| crystal | space group | system | theory | remark | VBM depth below vacuum [eV] |
|---|---|---|---|---|---|
| monoclinic Ag3 Rb1 Te2 | C2/m | (110)-oriented surface, d_slab = 4.3 Å | rev-vdW-DF2 | - | 4.45 |
| Mo2 S1 Se2 Te1 | - | isolated sheet | LDA | doubtful | 5.63 |
| orthorhombic Al1 N1 O2 Zn2 | Cmc21 | (100)-oriented surface, d_slab = 9.5 Å | PBEsol | - | 5.76 |
| Pb3SnS4 | P21/m | (010) surface, 8.3 Å film | r²SCAN | - | 4.78 |
| PbFCl-type GdOCl | - | (100)-oriented surface, d_slab = 9.7 Å | r²SCAN | - | 5.92 |
| HfGeO4 | Cmmm | (010) surface, 13.3 Å film | PBEsol | - | 7.40 |
| MgAgInSe3 | Cm | (010) surface, 6.4 Å film | LAK | - | 5.76 |
| Hf2 S7 Se3 Zr3 | - | vanadium at the hafnium position (next to 2 S and 4 Se) in a sheet, site fraction 1/4 | r²SCAN | - | 6.33 |